Crystal; Space group; Theory; Static dielectric constant for point-charge screening
BaGa2As2; P21/c; r2SCAN; 19.9